Calculated properties

* intermetallic Pt5Au4 (space group I4/mmm, no. 139), Pt_Au⁰, 27-atom simulation cell: MVS (remark: doubtful) density of states within about 0.4 eV of the Fermi level 0.798 states/eV per atom
* MgTi2O4 (space group Fd-3m): PBEsol+U density of states within about 0.4 eV of the Fermi level 0.561 states/eV per atom
* CdHgSSe(11-20) (space group P3m1, no. 156), 6.3 Å thick film: hybrid DFT (HSE06) theoretical smallest direct gap 2.357 eV
* intermetallic SrMgAg2Zn2(11-20) (space group P-3m1, no. 164), 9.0 Å thick film: DFT-PBEsol (remark: doubtful) density of states within about 0.2 eV of the Fermi level 0.512 states/eV per atom
* FrLuO2 (francium lutetium oxide) (space group P63/mmc, no. 194): DFT (r2SCAN) lattice constant a 3.517 Å, lattice constant c 13.84 Å
* AgTl2VCl6, (10-10) film, about 12 Å thick (on the ordered crystal's own axes), with F for the outermost Cl: DFT (r2SCAN) net moment 0.20 μB per atom
* Ru4Rh3 (space group P63/m): DFT-PBEsol lowest optical phonon at the zone centre (negative if imaginary) 145.9 cm⁻¹
* G-phase MnAl12, Re_Mn, 1 out of 4: r2SCAN+rVV10 density of states within about 0.4 eV of the Fermi level 0.266 states/eV per atom
* nickel monoselenide (space group P-3m1, no. 164), 2D slab, number of layers: 2: DFT (LDA) cleavage energy 0.28 J/m²
* intermetallic Co3Pt2Pd2Ni (space group P-4m2, no. 115), Cu_Pd, 1 out of 8: DFT (r2SCAN) density of states within about 0.4 eV of the Fermi level 0.859 states/eV per atom, spin polarisation near the Fermi level -65.93 %, net spin moment of the cell 34.14 μB, largest spin moment on one atom 2.221 μB
* CoSn4 (space group I41/acd), (001) surface, 17.3 Å film: DFT (LDA) (remark: doubtful) density of states within about 0.2 eV of the Fermi level 0.584 states/eV per atom
* HfSnPt2Se8 (space group P2/m), Cr substituting for Pt (site 2 of 2), 1 in 4: hybrid DFT (HSE06) (remark: doubtful: the moment doesn't fit the electron count, so bands are partly filled on this k-mesh) theoretical widest gap near the Fermi level 0.605 eV, theoretical gap between filled and empty levels 0.000 eV, net spin moment of the cell 2.75 μB, largest spin moment on one atom 3.122 μB
* TaNb2VN4 (tantalum niobium vanadium nitride) (space group P3m1, no. 156), Vac_V⁰, 32-atom simulation cell: PBEsol+DMFT largest lasting moment of a d shell in the paramagnet 0.509 μB, largest instantaneous moment of a d shell 1.748 μB
* HfTi3C2As2 (space group P3m1, no. 156): DFT-PBEsol bulk modulus 179 GPa
* Ba3AuAg3 (space group C2/m): DFT-PBEsol bulk modulus 30 GPa
* intermetallic Hf3Cu(110) (space group P4/mmm, no. 123), 4.4 Å thick film: MS-PBEl density of states within about 0.2 eV of the Fermi level 1.025 states/eV per atom
* intermetallic CaBi(10-10) (space group P63/mmc, no. 194), 8.4 Å thick film: DFT-PBEsol surface energy 0.54 J/m²
* intermetallic MgPt5Ag2(100) (space group I4/mmm, no. 139), 9.8 Å thick film: DFT (r2SCAN) density of states within about 0.2 eV of the Fermi level 0.678 states/eV per atom
* intermetallic CoAu5In4(010) (space group Cm, no. 8), 8.8 Å thick film: DFT (r2SCAN) net moment 0.19 μB per atom
* intermetallic AuCu3In(001) (space group Imma, no. 74), 12.7 Å thick film: hybrid DFT (HSE06) work function 4.19 eV
* InGa2AlSe6 (indium gallium aluminum selenide) (space group C2/c, no. 15): hybrid DFT (HSE06) theoretical smallest direct gap 1.078 eV
* SrCuMnSe3 (strontium copper manganese selenide) (space group P21/m, no. 11), Mn_Cu⁰, 24-atom simulation cell: DFT (r2SCAN) mean outward shift of the defect site's first shell of neighbours 0.035 Å, largest shift of a host atom 0.099 Å
* intermetallic Ta6V7 (space group R-3m, no. 166): DFT-PBEsol density of states within about 0.4 eV of the Fermi level 1.004 states/eV per atom, shear modulus (Hill average) 57.26 GPa, Young's modulus (Hill average) 157.5 GPa, elastic constant C11 283.3 GPa, elastic constant C12 173.8 GPa, elastic constant C13 170.3 GPa
* NbCrP (space group P31m), As substituting for P (next to 6 Cr and 3 Nb), 1 in 9: AM05 (remark: doubtful: it includes the strain energy of another functional's geometry) substitution energy 1.39 eV
* Co2PtPd (space group P4/nmm), (100) surface, 4.0 Å film: DFT-PBEsol density of states within about 0.2 eV of the Fermi level 1.259 states/eV per atom, spin polarisation near the Fermi level -67.39 %, largest spin moment on one atom 2.124 μB
* CuFeCl3Br (space group P1), Mn substituting for Fe, 1 in 4: hybrid DFT (HSE06) theoretical widest gap near the Fermi level 1.425 eV, net spin moment of the cell 1 μB, largest spin moment on one atom 4.085 μB
* In3PAs2(100) (space group Imm2, no. 44), 6.4 Å thick film: DFT (r2SCAN) ionization potential 5.22 eV
* intermetallic ZrPtCuAl (space group F-43m, no. 216): EAM (force field) elastic constant C11 114.5 GPa, elastic constant C12 119.7 GPa, elastic constant C44 42.84 GPa
* Ba2AgCuTe2F2 (space group P-4m2, no. 115), V_Ag⁰, 32-atom host supercell, chemical potentials taken from the elemental phases: hybrid DFT (HSE06) (remark: doubtful: it includes the strain energy of another functional's geometry) defect formation energy 0.86 eV
* CsLuTe2 (cesium lutetium telluride) (space group R-3m, no. 166), (11-20) face, 6.6 Å thick film: DFT (r2SCAN) electron affinity 2.58 eV
* Cs2PoAt6 (space group Fm-3m): PET-MAD-S 1.6 (machine-learned potential) bulk modulus 8 GPa
* HfNbSn2S8 (hafnium niobium tin sulfide), 2D slab: DFT (r2SCAN) density of states within about 0.4 eV of the Fermi level 0.265 states/eV per atom